Computed values

Task: estimate the HSE06 hybrid DFT result for orthorhombic Hf3TaN4 [Pmm2] (+0.75% uniaxial strain parallel to [100]).
Answer: calculated band gap 0.00 eV

Q: What does DFT (PBEsol) give for tetragonal ordered Ga0.5Al0.5N [P4/mmm]?
A: The volume is 8.9 Å³ per atom.

Q: What does HSE06 hybrid DFT give for monoclinic CaMg2Ga2N4 [Cm]?
A: The calculated band gap is 2.86 eV.

Q: What does r2SCAN+rVV10 give for Cd4Zn3S5Te2 [R3m] (+0.5% biaxial strain in the (0001) plane)?
A: The E_strained − E_unstrained is 0.358 meV per atom and the ⟨σ_∥⟩ (tension positive) is 0.467 GPa.

Task: estimate the HSE12 result for Sc6O [P-31m].
Answer: calculated band gap 0.00 eV

Q: What does DFT-LDA give for orthorhombic Pd2CuAl [Cmmm]?
A: The density of electronic states g(E) within roughly 0.2 eV on either side of the Fermi level is 0.284 states/eV per atom and the Fermi-surface average of v_F is 7.654 10⁵ m/s.

Q: What does r2SCAN meta-GGA give for tetragonal TaTiMoRh [P4mm]?
A: The volume is 15.8 Å³ per atom.

Task: estimate the HSE06 hybrid DFT result for tetragonal ZnLaCoAl2 [P4/mmm].
Answer: calculated band gap 0.00 eV

Task: estimate the HSE06 hybrid DFT result for monoclinic CsK2Tl2H5 [C2/m].
Answer: calculated E_g (direct) 1.471 eV and harmonic mean of the directional hole effective masses 0.713 mₑ

Task: estimate the DFT (PBEsol) result for GeSi5N8 [F-43m] (+1.6% uniaxial strain along [111]).
Answer: lowest Γ-point phonon frequency excluding acoustic modes (imaginary reported as negative) 277.9 cm-1, average lattice thermal conductivity at 300 K 71.10 W/(m K), κ_ph(300 K) perpendicular to the c axis 71.13 W/(m K), κ_L along the c axis at 300 K 71.04 W/(m K) and directionally averaged lattice thermal conductivity at 300 K without isotope scattering 75.44 W/(m K)

Q: What does HSE06 hybrid DFT give for hexagonal Al5C3N [P63mc]?
A: The calculated E_g (direct) is 2.561 eV.

Q: What does TM give for TaHfWMo [F-43m]?
A: The E_form is -0.01 eV/atom.

Q: What does r2SCAN meta-GGA give for Ag2CdGeSeSTe2 [Cm]?
A: The lowest Γ-point phonon frequency excluding acoustic modes (imaginary reported as negative) is 23.04 cm-1.

Q: What does HSE06 hybrid DFT give for rhombohedral BaMgAuAg [R3m]?
A: The calculated band gap is 0.00 eV.

Q: What does HISS+SOC give for rhombohedral ordered In0.5Ga2.5BP4 [R3m]?
A: The volume is 18.4 Å³ per atom.

Q: What does r2SCAN meta-GGA give for tetragonal ordered In0.8Al0.2Sb [I-4m2]?
A: The volume is 34.0 Å³ per atom.